Computed values

r2SCAN meta-GGA run on PtCaAs2O8 in No. 12, (001)-plane biaxial strain: +2%, cell clamped out of plane finished: energy relative to the unstrained cell = 6.053 meV/atom, mean in-plane stress, positive in tension = 3.634 GPa
PET-OMAD-S+D3(BJ) (machine-learned potential) run on cuprite Cu2O, (110)-plane biaxial strain: +3%, cell clamped out of plane finished: energy relative to the unstrained cell = 17.92 meV/atom, mean in-plane stress, positive in tension = 7.128 GPa
DFT-LDA run on B4 MgSe, (0001) in-plane biaxial strain of +2% finished: energy relative to the unstrained cell = 5.087 meV/atom, mean in-plane stress, positive in tension = 1.387 GPa
r2SCAN meta-GGA run on PbMg2S3 in No. 164, (0001) in-plane biaxial strain of +2% finished: energy relative to the unstrained cell = 6.330 meV/atom, mean in-plane stress, positive in tension = 2.464 GPa
PET-OMat-S+D3(BJ) (machine-learned potential) run on MoSTe in No. 8, -3% [010] uniaxial strain finished: energy relative to the unstrained cell = 9.264 meV/atom, uniaxial stress, positive in tension = -4.895 GPa
PET-MAD-S 1.6+D3(BJ) (machine-learned potential) run on HfSrO3 in No. 63, (001) in-plane biaxial strain of -2% finished: energy relative to the unstrained cell = 9.822 meV/atom, mean in-plane stress, positive in tension = -5.825 GPa
AM05 run on tetragonal CdCu2GeSe4, +1.6% [100] uniaxial strain finished: energy relative to the unstrained cell = 0.693 meV/atom, uniaxial stress, positive in tension = 0.604 GPa
GGA-PBEsol run on ordered Cs0.5Rb0.5Te in No. 26, (001) in-plane biaxial strain of +1% finished: energy relative to the unstrained cell = 0.437 meV/atom, mean in-plane stress, positive in tension = 0.170 GPa
PET-OMat-S+D3(BJ) (machine-learned potential) run on MgBiSbF12 in P1, +3% biaxial strain in the (001) plane finished: energy relative to the unstrained cell = 3.800 meV/atom, mean in-plane stress, positive in tension = 1.361 GPa
r2SCAN+D4 run on BeTe in No. 136, ε = +2% along [110], all other strain components zero finished: energy relative to the unstrained cell = 2.418 meV/atom, uniaxial stress, positive in tension = 1.646 GPa
r2SCAN meta-GGA run on AlSb, (110) in-plane biaxial strain of +0.75% finished: energy relative to the unstrained cell = 1.204 meV/atom, mean in-plane stress, positive in tension = 0.867 GPa
r2SCAN+rVV10 run on tungstenite (WS2) in No. 194, -3% [1-100] uniaxial strain finished: energy relative to the unstrained cell = 13.17 meV/atom, uniaxial stress, positive in tension = -7.805 GPa
PET-MAD-S 1.6 (machine-learned potential) run on Ag2BaBr8 in No. 97, +1% [110] uniaxial strain (remark: doubtful: it relaxed to a cell whose proportions differ from the given one's by over 8%) finished: energy relative to the unstrained cell = 0.172 meV/atom, uniaxial stress, positive in tension = 0.179 GPa
DFT-LDA run on ZnTe, -1.2% [001] uniaxial strain finished: energy relative to the unstrained cell = 0.642 meV/atom, uniaxial stress, positive in tension = -0.552 GPa
optB88-vdW run on TaTe4 in No. 124, shear strain of +2.25% between the [110] and [001] directions finished: energy relative to the unstrained cell = 0.554 meV/atom, shear stress = 0.268 GPa
GGA-PBEsol run on AlInPAs in No. 25, -0.75% [001] uniaxial strain finished: energy relative to the unstrained cell = 0.248 meV/atom, uniaxial stress, positive in tension = -0.437 GPa
r2SCAN+rVV10 run on Pb3CdSSe3 in Imm2, +1% biaxial strain in the (001) plane, other dimensions held finished: energy relative to the unstrained cell = 2.407 meV/atom, mean in-plane stress, positive in tension = 1.395 GPa
r2SCAN meta-GGA run on AlInSc2N4 in No. 65, (100) in-plane biaxial strain of -3% finished: energy relative to the unstrained cell = 32.07 meV/atom, mean in-plane stress, positive in tension = -15.88 GPa
MACE-MPA-0 (machine-learned potential) run on BaPtBiO6 in P312, +1% uniaxial strain along [11-20] finished: energy relative to the unstrained cell = 0.429 meV/atom, uniaxial stress, positive in tension = 0.806 GPa
PET-MAD-S 1.6 (machine-learned potential) run on B3NP2 in No. 44, +3% [010] uniaxial strain finished: energy relative to the unstrained cell = 12.41 meV/atom, uniaxial stress, positive in tension = 13.58 GPa
r2SCAN meta-GGA run on Ga2MgSe3Te in No. 1, +1.5% [010] uniaxial strain finished: energy relative to the unstrained cell = 0.653 meV/atom, uniaxial stress, positive in tension = 0.515 GPa
GGA-PBEsol run on rutile GeO2 in No. 136, -2% [001] uniaxial strain finished: energy relative to the unstrained cell = 5.163 meV/atom, uniaxial stress, positive in tension = -8.847 GPa
MACE-MPA-0 (machine-learned potential) run on Si-III, ε = +3% along [001], all other strain components zero finished: energy relative to the unstrained cell = 6.564 meV/atom, uniaxial stress, positive in tension = 3.772 GPa
PET-MAD-S 1.6 (machine-learned potential) run on AlB2-type ZrB2, shear strain of +1.5% between the [0001] and [1-100] directions finished: energy relative to the unstrained cell = 1.394 meV/atom, shear stress = 3.100 GPa
PET-OMat-S (machine-learned potential) run on W3Te4 in P63/m, +3% uniaxial strain along [1-100] finished: energy relative to the unstrained cell = 6.571 meV/atom, uniaxial stress, positive in tension = 2.630 GPa
GGA-PBEsol run on cubic CaZrF6 in Fm-3m, +0.8% biaxial strain in the (001) plane finished: energy relative to the unstrained cell = 1.221 meV/atom, mean in-plane stress, positive in tension = 1.235 GPa
r2SCAN+D3(BJ) run on InAlGa2TeSe3 in Cm, -0.8% biaxial strain in the (100) plane finished: energy relative to the unstrained cell = 1.099 meV/atom, mean in-plane stress, positive in tension = -0.810 GPa
r2SCAN meta-GGA run on AlGaB2N4 in No. 160, (0001) in-plane biaxial strain of -1% finished: energy relative to the unstrained cell = 3.351 meV/atom, mean in-plane stress, positive in tension = -6.010 GPa
GFN1-xTB (tight binding) run on GeSi2 in No. 74, ε = +1% along [010], all other strain components zero finished: energy relative to the unstrained cell = 1.002 meV/atom, uniaxial stress, positive in tension = 1.402 GPa
r2SCAN+rVV10 run on WMo2STe3Se2 in Cm, +1.5% biaxial strain in the (001) plane finished: energy relative to the unstrained cell = 5.899 meV/atom, mean in-plane stress, positive in tension = 2.663 GPa
MACE-MPA-0+D3(BJ) (machine-learned potential) run on PtN2O2 in No. 166, (0001) in-plane biaxial strain of +4.5% (remark: doubtful: it relaxed to a cell whose proportions differ from the given one's by over 8%) finished: energy relative to the unstrained cell = 38.78 meV/atom, mean in-plane stress, positive in tension = 8.050 GPa
GGA-PBEsol run on ThCaRb2O4 in No. 10, (010) in-plane biaxial strain of +1.2% finished: energy relative to the unstrained cell = 2.219 meV/atom, mean in-plane stress, positive in tension = 1.611 GPa